DFT results

Q: What does LDA on r2SCAN+rVV10 geometries give for a Pca2_1 ZrO2 (111) slab in vacuum (8 cation layers) (polar axis [001], no adsorbates) (remark: not checked against measurements; includes the effect of the field from its faces' net charge)?
A: The slab energy in excess of the bulk crystal divided by the total area of both surfaces is 1.627 J m-2 and the E − E(bulk monoclinic P21/c) is 330.5 meV per cation.

Q: What does HSE06 on r2SCAN geometries give for an In atom (neighbours O at 2.11, 2.13, 2.19 and 2.19 Å; nearest metal Zn at 3.05 Å; 1.94 Å from the defect) with the most spin in its sphere at an O vacancy (charge +1; the missing O was bonded to 3 In; nearest metals In at 1.9 Å, In at 2.2 Å, In at 2.9 Å, Zn at 3.1 Å and Zn at 3.2 Å) in amorphous InZnO_x (In/Zn = 1/5) (remark: a learned potential made the glass; it may ionize in a larger cell; this form is never the stable one in HSE06)?
A: The s-orbital spin population in the atom's PAW sphere is 0.072 electrons, the p-projected spin density integrated over the atomic PAW sphere is 0.044 electrons and the d-projected spin population within the atomic PAW sphere is 0.013 electrons.